Calculated properties

With LDA, we obtain for a neutral Sc vacancy in Sc2Ge2Te5 in P-3m1 (36-atom cell, from the pure elements) (remark: doubtful: it includes the strain energy of another functional's geometry) a defect formation energy of 4.46 eV. With rev-vdW-DF2, we obtain for a neutral vacancy on the Hf sublattice in HfSeTe in P3m1 (27-atom supercell, elemental reference states) a defect formation energy of 4.55 eV. Calculations on a neutral Si antisite on the Ge site in GeN<sub>4</sub>Si<sub>2</sub> in P2<sub>1</sub>/m (28-atom supercell, elemental reference states) with AM05 (remark: doubtful: it includes the strain energy of another functional's geometry) yield a defect formation energy of -2.57 eV. Calculations on a neutral vacancy on the Zn sublattice (site 1 of 4) in magnesium zinc oxide (MgZn<sub>2</sub>O<sub>3</sub>) in P1 (24-atom supercell, elemental reference states) with PBE+D3(BJ) (remark: doubtful: it includes the strain energy of another functional's geometry) yield a defect formation energy of 6.07 eV. Calculations on a neutral vacancy on the S sublattice (site 1 of 3) in cadmium zinc sulfide (Cd<sub>6</sub>ZnS<sub>7</sub>) in R3 (28-atom supercell, elemental reference states) with r2SCAN+rVV10 (remark: doubtful: it includes the strain energy of another functional's geometry) yield a defect formation energy of 2.80 eV. Calculations on a neutral Sb antisite on the Pd site in palladium bismuth antimonide (Pd<sub>2</sub>BiSb) in P-6m2 (32-atom supercell, elemental reference states) with PET-OMat-S (machine-learned potential) yield a defect formation energy of 1.48 eV. Calculations on a neutral vacancy on the C sublattice (site 1 of 4) in C<sub>4</sub>GeSn<sub>5</sub> in Cm (30-atom supercell, elemental reference states) with PET-MAD-S 1.6 (machine-learned potential) (remark: doubtful: it includes the strain energy of another functional's geometry) yield a defect formation energy of -1.78 eV. With PBEsol, we obtain for a neutral As vacancy (next to 4 Ga) in Ga2Al2P3As in Pm (32-atom cell, from the pure elements) a defect formation energy of 2.96 eV. Calculations on a neutral vacancy on the Si sublattice in hafnium palladium silicide (HfPdSi) in Pnma (24-atom supercell, elemental reference states) with PET-OMat-S (machine-learned potential) yield a defect formation energy of 2.71 eV. With PBE+D3(BJ), we obtain for a neutral vacancy on the W sublattice in niobium tungsten sulfide (NbWS<sub>4</sub>) in P-6m2 (24-atom supercell, elemental reference states) a defect formation energy of 6.34 eV. With PBE, we obtain for a neutral Al antisite on the Sc site (site 1 of 2) in scandium gallium aluminum oxide (Sc<sub>2</sub>GaAlO<sub>6</sub>) in R3 (40-atom supercell, elemental reference states) a defect formation energy of 1.60 eV. With MACE-MPA-0+D3(BJ) (machine-learned potential), we obtain for a neutral vacancy on the N sublattice in willemite-II N<sub>4</sub>Si<sub>3</sub> (nitrogen-rich, 28 atoms/cell) a defect formation energy of 4.63 eV. With PBEsol, we obtain for a neutral vacancy on the C sublattice (next to 6 Hf) in hafnium tantalum carbide (Hf<sub>2</sub>TaC<sub>3</sub>) in P-3m1 (24-atom supercell, elemental reference states) a defect formation energy of 1.35 eV. Calculations on a neutral Zn antisite on the Li site in intermetallic LiZn<sub>3</sub> in P6<sub>3</sub>/mmc (zinc-rich, 24 atoms/cell) with PBE yield a defect formation energy of -0.08 eV. With PET-MAD-S 1.6 (machine-learned potential), we obtain for a neutral Sb vacancy (next to 4 In) in In2GaSb3 in P3m1 (24-atom cell, from the pure elements) a defect formation energy of 2.56 eV. With rev-vdW-DF2, we obtain for a neutral vacancy on the Si sublattice (site 1 of 4) in tungsten molybdenum silicide (W<sub>3</sub>MoSi<sub>8</sub>) in P2/m (24-atom supercell, elemental reference states) (remark: doubtful: it includes the strain energy of another functional's geometry) a defect formation energy of 2.54 eV.